DFT results

Crystal	Symmetry	Case	Functional	Remark	Result
anatase O2Ti	-	O vacancy paired with an Al dopant on a Ti site, charge +1, atom: Ti with 5 O at 1.84 to 1.94 Å, 2.1 Å from the defect	HSE06 ΔSCF on r2SCAN geometries	such values missed their lab check, which had only other elements; HSE06 may give another structure	Ti 2p core-level shift (CLS) referenced to the ideal bulk crystal -0.32 eV
native cobalt oxide, modelled as wurtzite CoO(0001) with 5.7 bridging OH/nm²	-	reaction O-H* + Hf(NMe2)4 → O-Hf(NMe2)3* + HNMe2 (Hf(NMe2)4 = tetrakis(dimethylamido)hafnium) at a full inhibitor layer of butanethiol (bound by BuSH + OH* → C4H9S* + H2O; 5.7 per nm²), less one molecule per cell,, 1.40 nm² periodic slab, gas held at 10 Pa	transition-state theory on r2SCAN+rVV10	not checked against measurements; from a constrained structure, not a true saddle; the final products' energy is unknown; with estimated vibrations	lg(r_net / s⁻¹) per site, competing pathways excluded, T = 150 °C -40.6; lg(r_net / s⁻¹) per site, competing pathways excluded, T = 250 °C -33.8; lg(r_net / s⁻¹) per site, competing pathways excluded, T = 350 °C -29.3
bare Si(100)-p(2x2) slab with buckled dimers compared with an amorphous SiO2 slab terminated by 4.1 OH per nm²	-	initial uptake of PCl3 with no inhibitor, gas-phase precursor at a pressure of 10 Pa	transition-state theory on optB88-vdW//r2SCAN+rVV10 (no better than guessing on published processes)	r2SCAN+rVV10 missed its lab check on sticking probabilities; first steps on ideal surfaces, not a film's selectivity; one patch of a glass that a learned potential made; the slab has a lower form; this approach missed its lab check on selectivity; uptake on bare Si may be too high	log10 of the uptake-rate selectivity for bare Si over SiO2 at 400 °C 8.8; log10 of the uptake-rate selectivity for bare Si over SiO2 at 500 °C 8.1; log10 of the uptake-rate selectivity for bare Si over SiO2 at 600 °C 7.5
amorphous In-Zn oxide (In:Zn = 2:1)	-	H atom (neighbours Zn at 1.76 Å (which has 3 O), In at 1.84 Å (5 O); nearest O at 2.59 and 2.60 Å) at an O vacancy holding one H (charge +1; as H on metal; the missing O was bonded to 3 In and 1 Zn; nearest metals Zn at 2.2 Å, In at 2.2 Å, In at 2.3 Å, In at 2.3 Å and Zn at 3.4 Å)	r2SCAN	such values missed their lab check, which had only other elements; a learned potential made the glass	C_Q(²H) 0.063 MHz; EFG asymmetry parameter η 0.23
cubic OsAl intermetallic	Pm-3m, cubic	fluorine trapped by the aluminum vacancy, 2-fold Al-coordinated F, one Os atom transferred from the Os to the Al sublattice	RPBE on rescaled r2SCAN geometries	not checked against measurements; the lone vacancy reconstructs, with one Os atom moved from its own site to a site of Al	binding energy Eb between the vacancy and the F interstitial (zero-point vibrations omitted, positive if binding is favourable) 3.18 eV; vacancy trap binding energy for the fluorine interstitial (attraction positive, r2SCAN ZPVE included) 3.21 eV
amorphous multicomponent oxide with In, Ga and Zn cations in a mole ratio of 1:2:1	-	O atom (bonded to 2 In, 1 Ga and 1 Zn at 1.90 to 2.20 Å), non-defective cell, melt-quench realization 4	r2SCAN with semicore states	such values missed their lab check; a learned potential made the glass	oxygen-17 quadrupolar coupling C_Q -1.43 MHz
Os(0001)/Ir(111) interface (hcp/fcc)	-	bottom-up, ≤ 0.4% lattice strain, aligned close-packed directions	r2SCAN	an idealized interface	Bader charge per area on the lower Os (positive = electron loss) 1.6 e/nm²; net Bader charge per unit area of the upper Ir -1.6 e/nm²
reaction CpH* → (Cp)* + H* on Si-terminated tetragonal MoSi2(112)	-	-	harmonic transition-state theory on optB88-vdW//rev-vdW-DF2	the same calculation in rev-vdW-DF2 missed its lab check on barriers; the surface itself rearranges	common logarithm of the rate constant of the back reaction in s⁻¹ per site, at 300 °C and unit coverages 5.5
(001)-oriented monoclinic HfO2 after surface hydroxylation (7.6 × 10¹⁴ OH/cm² in bridging sites)	-	surface O atom (bonded to 2 Hf, and to Si of the adsorbate; level with the adsorbate-free surface's top heavy atom) beside the adsorbed product of the step O-H* + SiMe3(NMe2) → O-SiMe3* + HNMe2, coverage 0.95 × 10¹⁴ cm⁻²	PBEsol ΔSCF on r2SCAN+rVV10 geometries	its lab check passed, but had no case like this; the product may have lower forms	O 1s core ionization energy (relative to the vacuum level of the surface with no adsorbate, calibrated using one experimental peak) 535.78 eV; XPS chemical shift of O 1s from the substrate component 0.38 eV
bixbyite In2O3	Ia-3	Cr on In's site, C2-symmetric In site, charge +1, 2 unpaired electrons, no free-carrier scattering, 1e20 defects/cm³	r2SCAN + T-matrix and Boltzmann transport	this method missed its lab check on dopants that give free carriers; the defect's scattering is probably a little low; leaves out scattering by the defect's spin or reorientation	300 K lattice thermal conductivity with phonon MFPs boundary-limited to 20 nm 3.56 W/mK; 300 K lattice thermal conductivity with phonon MFPs boundary-limited to 100 nm 5.93 W/mK; 300 K lattice thermal conductivity with phonon MFPs boundary-limited to 1000 nm 10.0 W/mK
the aqueous cleavage of the Si-O bond of SiF-O at a corner of the cage Si4O6, whose other corners bear H (a cluster model of SiO2) by water	-	3 further explicit waters, in pure water, associative path	PBE0-D3(BJ)/SMD//B3LYP-D4	this method missed its lab check	Gibbs free energy barrier at 25 °C (largest rise from the reactants or any preceding minimum) 32.6 kJ/mol; log10 of the Eyring rate constant per bond (s⁻¹) in pure water at 25 °C 7.1
Ru(0001) surface with a 1/4 ML p(2×2) oxygen adlayer in hcp hollow sites	-	C atom (bonded to 3 H and C) of intact adsorbed EtOH, coverage 0.99 × 10¹⁴ cm⁻²	r2SCAN on r2SCAN+rVV10 geometries	-	Bader atomic charge q(C) in the electronic ground state 0.08 e